Pd8Al21 (I41/a) by r2SCAN+rVV10//rev-vdW-DF2 (remark: counts from a falsely ferromagnetic state of an element) => ΔH$_f$ -0.55 eV atom⁻¹